Simulation summary

Sb2Se3 (space group P21/c) by r2SCAN+rVV10 -> elastic shear modulus 14 GPa, modulus of elasticity 34 GPa
CNb3Si (space group Cmcm, No. 63) by DFT (r2SCAN) -> elastic shear modulus 124 GPa, modulus of elasticity 316 GPa
ordered AlSb0.75P0.25 (space group I-42m, No. 121) by r2SCAN+rVV10 -> elastic shear modulus 36 GPa, modulus of elasticity 91 GPa
Al2GeS (space group I-42d, No. 122) by DFT (r2SCAN) -> elastic shear modulus 38 GPa, modulus of elasticity 97 GPa
Al6MoO16Sr4 (space group I-4m2, No. 119) by DFT (r2SCAN) -> elastic shear modulus 44 GPa, modulus of elasticity 113 GPa
CoFeZr (space group Imma, No. 74) by DFT (r2SCAN) -> elastic shear modulus 68 GPa, modulus of elasticity 176 GPa
Ag2Cu3 (space group I4/mmm, No. 139) by DFT (r2SCAN) -> elastic shear modulus 34 GPa, modulus of elasticity 93 GPa
Ca2NO3P (space group Pnma, No. 62) by DFT (r2SCAN) -> elastic shear modulus 49 GPa, modulus of elasticity 126 GPa